First-principles data

strained SiO₂ cluster model Si(OH)₂O(SiH₂O)₂ (ring), Si-O bond of Si(OH)₂-O, aqueous cleavage by HF with H₃PO₄ (3 extra explicit H2O, [preassociated etchant] = 1 M, associative mechanism) was studied in r2SCAN-D4/SMD//B3LYP-D4 (remark: this method missed its lab check), where its Gibbs energy barrier at 25 °C (largest rise from the reactants or any minimum reached first) equals 45.9 kJ/mol and its log10 of the Eyring rate per bond in s⁻¹ (25 °C, 1 mol/L of preassociated etchant) equals 4.7.

the HO₂⁻-mediated oxidation of the Si-C linkage of Si(OH)F₂-CH₃ (cluster model of low-k OSG) in water (3 additional explicit water molecules, 1 M etchant, stepwise oxidation) was studied in LC-ωPBE-D3(BJ)/SMD//B3LYP-D4 (remark: this method missed its lab check), where its Gibbs energy barrier at 25 °C (largest rise from the reactants or any minimum reached first) equals 143.8 kJ/mol and its log10 of the Eyring rate per bond in s⁻¹ (25 °C, 1 mol/L of etchant) equals -12.4.